W (110), bare, H2O adsorbed on a full inhibitor layer of HCOOH (bound by HCOOH → CHO2* + ½ H2; 7.4 per nm²), in-plane cell area 1.48 nm² by transition-state theory on optB88-vdW//r2SCAN+rVV10 (remark: r2SCAN+rVV10 missed its lab check on layers' densities and losses) → Arrhenius activation energy of molecular desorption (250 °C) 0.47 eV, log10 of the rate constant of molecular desorption in s⁻¹ (150 °C) 9.9, log10 of the rate constant of molecular desorption in s⁻¹ (250 °C) 11.0, log10 of the rate constant of molecular desorption in s⁻¹ (350 °C) 11.8, log10 of the rate constant of molecular desorption in s⁻¹ (450 °C) 12.3
a-HfO2 with a surface OH coverage of 6.7 per nm², reaction O-H* + HfCp(OMe)3 → O-Hf(OMe)3* + CpH (HfCp(OMe)3 = (cyclopentadienyl)trimethoxohafnium) at a full inhibitor layer of butanethiol (bound by BuSH + OH* → C4H9S* + H2O; 3.3 per nm²), less one molecule per cell,, 1.19 nm² slab cell, gas phase at 10 Pa by transition-state theory on HSE06-D3(BJ)//r2SCAN+rVV10 (remark: not checked against measurements; one patch of a glass that a learned potential made; with estimated vibrations) → log10 of the rate constant of the reaction from the adsorbed state in s⁻¹ (250 °C) -2.4
α-cristobalite SiO2(101) with 4.9 single silanols per nm², reaction O-H* + Ru(PhEt)(Et-chd) → O-Ru(Et-chd)(PhEt·H)* (Ru(PhEt)(Et-chd) = (1-ethyl-1,4-cyclohexadiene)(ethylbenzene)ruthenium), 1.63 nm² cell by rev-vdW-DF2//r2SCAN+rVV10 (remark: r2SCAN+rVV10 missed its lab check on barriers; a lower path may exist) → activation barrier (from the adsorbed state) 1.77 eV, transition-state energy (relative to the separated reactants) 0.93 eV
Ru (0001), bare, full inhibitor layer of benzenethiol (bound by PhSH → C6H5S* + ½ H2), 1.57 nm² surface unit cell, packing density 1.9 molecules/nm² by r2SCAN+rVV10 → work function 3.79 eV
bare TiN(100), reaction [C5H4N]* + Mo(cht)(CO)3 → [C5H4N]Mo(cht)(CO)2* + CO (Mo(cht)(CO)3 = tricarbonyl(cycloheptatriene)molybdenum) at a full inhibitor layer of pyridine (bound by pyridine → C5H4N* + ½ H2; 4.5 per nm²), less one molecule per cell,, 1.78 nm² cell by r2SCAN+rVV10 (remark: not checked against measurements; a spectator ligand has slipped on or left its metal; its electronic state is in doubt) → activation barrier (from the adsorbed state) 2.76 eV
Cu (111), bare, reaction [C4H9S]* + Co(CO)3(NO) → [C4H9S]Co(CO)2(NO)* + CO at a full inhibitor layer of butanethiol (bound by BuSH → C4H9S* + ½ H2; 6.1 per nm²), less one molecule per cell,, in-plane cell area 1.48 nm² by optB88-vdW//r2SCAN+rVV10 (remark: not checked against measurements) → reaction energy (from the separated reactants to the adsorbed products) 0.96 eV, reaction energy (from the separated reactants to the separated products) 0.80 eV